Task: estimate the DFT-LDA result for an aluminum atom occupying a niobium lattice site (AlNb) in L10 IrNb (Al doping level: 12.5%).
Answer: D(E) averaged from about 0.4 eV below to about 0.4 eV above E<sub>F</sub> 0.565 states/eV per atom

Q: What does PET-OMAD-S (machine-learned potential) give for a neutral scandium-on-gallium antisite defect (ScGa) in hexagonal Al<sub>3</sub>Ga<sub>2</sub>PtSc<sub>3</sub> (P-62m) (27-atom supercell, referenced to the pure elements)?
A: The defect formation enthalpy ΔH<sub>f</sub> is 3.37 eV.

Task: estimate the HSE06+D3(BJ) result for a neutral S vacancy in MoSSe (Pmma) (24-atom cell, from the pure elements) (remark: doubtful: it includes the strain energy of another functional's geometry).
Answer: defect formation enthalpy ΔH<sub>f</sub> 3.92 eV

Task: estimate the r2SCAN meta-GGA result for a manganese atom occupying a chromium lattice site (MnCr) (site 1 of 2) in trigonal C<sub>2</sub>CrMo (P-3m1) (site fraction 1/8).
Answer: energy of substitution 0.27 eV

Task: estimate the GLLB-SC result for hexagonal GeI<sub>2</sub> (germanium diiodide) (P6<sub>3</sub>mc).
Answer: electron effective mass m* 0.32 m_0

Task: estimate the r2SCAN meta-GGA result for a tellurium atom occupying a phosphorus lattice site (TeP) (next to 2 Al and 2 B) in monoclinic ordered Ga<sub>0.5</sub>Al<sub>1.5</sub>BP<sub>3</sub> (C2) (site fraction 1/18).
Answer: length of lattice vector a 5.173 Å, unit-cell parameter b 15.93 Å, lattice parameter c 5.172 Å, average distance from the dopant site to its 4 nearest neighbors 2.495 Å and relative variation of the volume per atom 2.193 %

Task: estimate the GAM result for a neutral sulfur-site vacancy (VS) (site 4 of 6) in a sheet of S<sub>3</sub>SeSnTi (36-atom simulation cell).
Answer: net spin magnetic moment per cell 2 μ_B and max. atomic spin moment m<sub>s</sub> 0.596 μ_B

Task: estimate the HSE06 hybrid DFT result for the (11-20) surface of RbLiPdF6 (P312) (10.5 Å film).
Answer: mean NN distance 1.952 Å, film thickness t from the outermost nuclear positions 9.962 Å and shortest interatomic distance 1.680 Å

Q: What does HSEsol give for a (001) film of Ta2W (about 10 Å thick, with V for the outermost Ta) (remark: doubtful)?
A: The work function is 3.49 eV.

Task: estimate the mBEEF result for a (11-20) film of MgCu2Se2 (about 8 Å thick (on the ordered crystal's own axes), with Te for the outermost Se).
Answer: calculated direct band gap 0.989 eV

Task: estimate the HSE06 hybrid DFT result for a neutral silicon-site vacancy (VSi) (site 1 of 2) in trigonal C<sub>4</sub>NbSi<sub>2</sub>W (P3m1) (32-atom simulation cell).
Answer: D(E) averaged from about 0.4 eV below to about 0.4 eV above E<sub>F</sub> 0.304 states/eV per atom

Task: estimate the WC result for the cubic Ir<sub>3</sub>W(111) surface (Pm-3m) (slab thickness = 8.9 Å).
Answer: D(E) averaged from about 0.2 eV below to about 0.2 eV above E<sub>F</sub> 0.657 states/eV per atom

Q: What does HSE06 hybrid DFT give for the hexagonal BeNaSb(11-20) surface (P6<sub>3</sub>/mmc) (slab thickness = 4.1 Å)?
A: The surface energy σ is 0.66 J/m^2.

Q: What does AM05 give for a neutral germanium-site vacancy (VGe) (site 3 of 3) in monoclinic Ge<sub>2</sub>Ir (C2/m) (36-atom simulation cell)?
A: The D(E) averaged from about 0.4 eV below to about 0.4 eV above E<sub>F</sub> is 0.413 states/eV per atom.

Task: estimate the r2SCAN meta-GGA result for the rhombohedral Ba<sub>2</sub>GeNi(11-20) surface (R3m) (slab thickness = 8.5 Å).
Answer: mean NN distance 2.747 Å, film thickness t from the outermost nuclear positions 6.781 Å and shortest interatomic distance 2.343 Å

Q: What does r2SCAN meta-GGA give for a nitrogen atom occupying an oxygen lattice site (N<sub>O</sub>) (site 1 of 3) in orthorhombic H<sub>2</sub>O<sub>5</sub>Sr<sub>3</sub>V<sub>2</sub> (Immm) (N doping level: 20%) (remark: not the ground state)?
A: The length of lattice vector a is 3.662 Å, the unit-cell parameter b is 3.935 Å, the lattice parameter c is 20.41 Å, the average distance from the dopant site to its 2 nearest neighbors is 1.865 Å and the relative variation of the volume per atom is -0.446 %.

Task: estimate the DFT (PBEsol) result for a neutral sulfur-site vacancy (VS) (site 3 of 4) in monoclinic S<sub>4</sub>SeTeZn<sub>6</sub> (Cm) (36-atom supercell, referenced to the pure elements).
Answer: defect formation enthalpy ΔH<sub>f</sub> 3.48 eV

Task: estimate the PET-OMAD-S (machine-learned potential) result for orthorhombic ordered WSi<sub>0.5</sub>Ge<sub>1.5</sub> (Amm2).
Answer: incompressibility 188 GPa

Q: What does DFT (PBEsol) give for the hexagonal Fe<sub>2</sub>Yb(10-10) surface (P6<sub>3</sub>/mmc) (slab thickness = 8.6 Å) (remark: doubtful)?
A: The D(E) averaged from about 0.2 eV below to about 0.2 eV above E<sub>F</sub> is 2.642 states/eV per atom and the spin polarization near E<sub>F</sub> is -52.63 %.

Q: What does HSE06 hybrid DFT give for the (010) surface of URuB4 (Cmmm, #65) (t_film = 9.3 Å) (remark: doubtful: it includes the strain energy of another functional's geometry)?
A: The surface energy σ is 3.05 J/m^2.

Task: estimate the DFT (PBEsol) result for the hexagonal BiGa<sub>4</sub>In(11-20) surface (P6/mmm) (slab thickness = 9.5 Å) (remark: doubtful).
Answer: D(E) averaged from about 0.2 eV below to about 0.2 eV above E<sub>F</sub> 0.379 states/eV per atom

Task: estimate the DFT (PBEsol) result for ScTiHf2Pd12 (I4/mmm).
Answer: D(E) averaged from about 0.4 eV below to about 0.4 eV above E<sub>F</sub> 0.182 states/eV per atom and formation energy referenced to the P4/mmm phases of ScHfPd<sub>6</sub> and TiHfPd<sub>6</sub> -12.45 meV/atom

Task: estimate the HISS result for the (10-10) surface of Tl2MnSnCl6 (R-3) (8.6 Å film) (remark: not the ground state).
Answer: max. atomic spin moment m<sub>s</sub> 4.482 μ_B

Task: estimate the r2SCAN meta-GGA result for the tetragonal PtRhRu<sub>2</sub>(110) surface (P4mm) (slab thickness = 5.7 Å).
Answer: D(E) averaged from about 0.2 eV below to about 0.2 eV above E<sub>F</sub> 1.337 states/eV per atom

Task: estimate the vdW-DF-C09 result for triclinic ordered Cu<sub>2</sub>ZnSiTe<sub>0.5</sub>Se<sub>3.5</sub> (P1) (far configuration) (remark: doubtful: it includes the strain energy of another functional's geometry).
Answer: pairwise interaction energy ΔE<sub>int</sub> (positive = repulsive) -0.037 eV

Q: What does SevenNet-0 (machine-learned potential) give for orthorhombic CoPSe (cobalt phosphoselenide) (Pbca)?
A: The shear modulus (VRH average) is 41.97 GPa, the VRH-averaged elastic modulus E is 112.6 GPa, the ν (Hill average) is 0.342, the polycrystalline longitudinal sound velocity is 5.272 km s⁻¹, the polycrystalline transverse sound velocity is 2.585 km s⁻¹ and the Debye temperature (elastic) is 351.4 K.

Task: estimate the HSE06 hybrid DFT result for Mg4TeS3 (Amm2).
Answer: mean separation ⟨d⟩ between sulfur and its 4 closest neighbors 2.475 Å

Task: estimate the HSE06 hybrid DFT result for the orthorhombic ordered Mg<sub>0.4</sub>Cd<sub>0.4</sub>Hg<sub>0.2</sub>Te(100) surface (Imm2) (slab thickness = 9.2 Å).
Answer: mean NN distance 2.767 Å, film thickness t from the outermost nuclear positions 7.414 Å and shortest interatomic distance 2.738 Å

Q: What does r2SCAN+D4 give for O substituting for F in CsHgFCl2 (P21/m) (1 in 6)?
A: The net spin magnetic moment per cell is 1 μ_B and the max. atomic spin moment m<sub>s</sub> is 0.847 μ_B.

Task: estimate the DFT (PBEsol) result for monoclinic Au<sub>2</sub>GeIn<sub>3</sub>Mg<sub>3</sub> (Cm).
Answer: density ρ 7.643 g cm⁻³, mean NN distance 2.743 Å, length of lattice vector a 12.35 Å, unit-cell parameter b 4.061 Å, lattice parameter c 9.022 Å and interaxial angle β in the conventional cell 121.9 degrees

Task: estimate the HISS+SOC result for the trigonal BaGaHSn(11-20) surface (P3m1) (slab thickness = 11.3 Å).
Answer: EA 3.25 eV

Q: What does r2SCAN meta-GGA give for a neutral O interstitial in YSc2O4 (Cmcm) (42-atom cell, from the pure elements)?
A: The defect formation enthalpy ΔH<sub>f</sub> is -3.23 eV.